Relaxed structures from a DFT study of Ca on Al's site next to N on O's site in Al2O3 (R-3c)

They can include metastable forms and reference structures, such as a clean host or a free molecule. Learned potentials proposed many of the starting structures, and made any amorphous part.

A periodic cell (Al75CaNO113, charge -2), relaxed in r2SCAN:
190
Lattice="4.7594 10.9914 -4.332 7.1392 -9.6175 -4.332 -11.8986 -1.3739 -4.332" pbc="T T T"
O -0.737 -1.489 -11.902
O 1.649 0.114 -11.921
O -0.914 1.377 -11.925
Al 0 -0.001 -11.065
Al 0.011 -2.746 -10.584
Al -2.369 1.378 -10.587
Al 2.378 1.375 -10.593
O 3.103 -2.862 -9.76
O -4.007 -1.26 -9.759
O 0.732 -1.267 -9.759
O 5.486 -1.258 -9.758
O -1.454 -0.005 -9.765
O 3.306 -0.001 -9.768
O 0.73 1.262 -9.765
O 5.486 1.266 -9.752
O -1.648 2.873 -9.765
O 3.115 2.864 -9.776
O 0.918 4.125 -9.768
O -1.648 -5.373 -9.741
O -3.834 -4.105 -9.732
O 0.919 -4.128 -9.745
O -1.641 -2.855 -9.745
O -4.01 1.27 -9.747
O -3.835 4.12 -9.746
O -1.656 5.391 -9.747
Al -4.768 -5.477 -8.893
Al 0.002 -5.501 -8.905
Al -2.365 -1.365 -8.903
Al 2.382 -1.373 -8.908
Al 7.127 -1.365 -8.905
Al -4.75 2.744 -8.904
Al 0.007 2.749 -8.892
Al 4.75 2.746 -8.906
Al -2.385 6.869 -8.904
Al -4.755 -8.228 -8.429
Al -2.371 -4.123 -8.422
Al 2.375 -4.122 -8.423
Al -4.751 -0.011 -8.418
Al 0.021 0.015 -8.399
Al 4.741 0.011 -8.409
Al 9.519 0.008 -8.422
Al -2.371 4.122 -8.422
Al 2.382 4.118 -8.427
Al -4.78 8.239 -8.421
O -0.788 1.498 -7.666
O -0.925 -9.621 -7.591
O -3.106 -8.356 -7.594
O -5.495 -6.756 -7.571
O -0.731 -6.765 -7.596
O -3.298 -5.486 -7.576
O 1.458 -5.504 -7.586
O -5.491 -4.245 -7.576
O -0.722 -4.24 -7.585
O 4.015 -4.23 -7.578
O 1.65 -2.656 -7.589
O -3.082 -2.646 -7.576
O 6.412 -2.629 -7.583
O -5.584 -1.441 -7.599
O -0.913 -1.372 -7.582
O 3.856 -1.411 -7.629
O 8.593 -1.344 -7.574
O -3.103 -0.116 -7.585
O 1.683 -0.146 -7.631
O 6.405 -0.106 -7.584
O -5.443 1.503 -7.577
O 4.03 1.504 -7.6
O 8.792 1.494 -7.584
O 6.229 2.749 -7.588
O -3.295 2.76 -7.581
O 1.457 2.772 -7.642
O -5.488 4.014 -7.58
O -0.738 4.022 -7.587
O 4.055 4.04 -7.632
O 8.792 4.013 -7.585
O -7.856 5.61 -7.574
O -3.113 5.607 -7.585
O 1.649 5.61 -7.59
O -5.677 6.861 -7.565
O -0.932 6.867 -7.585
O -3.117 8.134 -7.592
O -7.544 -0.132 -7.539
Al -7.139 -6.871 -6.738
Al -2.383 -6.87 -6.744
Al 2.379 -6.87 -6.739
Al -4.727 -2.774 -6.739
Al 0.01 -2.755 -6.734
Al 4.759 -2.743 -6.744
Al 9.526 -2.706 -6.74
Al -7.091 1.393 -6.734
Al -2.367 1.374 -6.743
Al 7.145 1.379 -6.737
Al -4.758 5.493 -6.738
Al -0.005 5.489 -6.739
Al 4.754 5.493 -6.746
Al -2.383 9.616 -6.737
Al 2.334 1.388 -6.64
Al 2.37 -9.609 -6.253
Al -4.765 -5.505 -6.256
Al -0.001 -5.504 -6.258
Al 4.746 -5.483 -6.26
Al -7.087 -1.368 -6.262
Al -2.378 -1.379 -6.252
Al 2.387 -1.356 -6.265
Al 7.145 -1.368 -6.256
Al -9.552 2.796 -6.261
Al -4.739 2.75 -6.258
Al 4.761 2.751 -6.273
Al 7.132 6.846 -6.259
Al -2.383 6.872 -6.257
Al 2.37 6.869 -6.255
Al 0.015 2.717 -6.225
O 3.243 0.039 -5.521
N 0.864 1.326 -5.511
O 3.156 2.758 -5.504
O 3.113 -8.131 -5.412
O 0.926 -6.877 -5.426
O 5.672 -6.856 -5.409
O -1.655 -5.608 -5.428
O 3.104 -5.608 -5.414
O 7.849 -5.575 -5.36
O -8.795 -4.026 -5.413
O -4.033 -4.02 -5.417
O 0.725 -4.041 -5.414
O 5.483 -4.008 -5.413
O -6.212 -2.756 -5.41
O -1.468 -2.769 -5.428
O 3.3 -2.758 -5.418
O -8.791 -1.48 -5.446
O -4.024 -1.498 -5.401
O 0.723 -1.549 -5.427
O 5.512 -1.503 -5.415
O -6.377 0.111 -5.361
O -1.698 0.098 -5.411
O -8.601 1.366 -5.45
O -3.845 1.377 -5.41
O 5.725 1.38 -5.431
O -6.399 2.638 -5.416
O -1.687 2.651 -5.422
O -4.034 4.238 -5.414
O 5.507 4.238 -5.422
O 0.712 4.29 -5.431
O -1.474 5.51 -5.413
O 3.305 5.513 -5.419
O 0.714 6.785 -5.428
O 5.487 6.751 -5.41
O 3.09 8.345 -5.397
O 0.909 9.624 -5.414
Al 4.764 -8.242 -4.573
Al -2.381 -4.128 -4.572
Al 2.37 -4.124 -4.574
Al -9.522 -0.002 -4.588
Al -4.74 -0.001 -4.56
Al 0.017 0.01 -4.642
Al 4.79 0.004 -4.593
Al -2.381 4.129 -4.574
Al 2.365 4.124 -4.6
Al 4.745 8.225 -4.558
Al 2.38 -6.875 -4.093
Al -4.769 -2.752 -4.09
Al -0.013 -2.735 -4.083
Al 4.751 -2.742 -4.095
Al -7.131 1.36 -4.094
Al -2.368 1.373 -4.094
Al 0.013 5.508 -4.089
Al 4.756 5.484 -4.096
Ca 2.359 1.36 -3.85
O -0.928 -4.124 -3.251
O -0.84 -1.317 -3.258
O 1.662 5.504 -3.262
O 1.655 -5.404 -3.246
O 3.84 -4.127 -3.249
O -3.134 -2.874 -3.245
O 1.644 -2.917 -3.239
O -5.489 -1.269 -3.24
O 4.031 -1.268 -3.244
O 1.283 -0.29 -3.186
O -3.321 0.007 -3.239
O -5.491 1.268 -3.234
O -0.76 1.26 -3.211
O -3.117 2.86 -3.245
O 1.516 3.152 -3.193
O 3.844 4.124 -3.246
O -0.96 4.153 -3.245
Al -2.421 -1.387 -2.408
Al 2.372 -1.435 -2.392
Al -0.044 2.772 -2.409
Al -0.032 -0.057 -1.945
O -1.664 -0.121 -1.07
O 0.738 1.483 -1.12
O 0.903 -1.409 -1.019
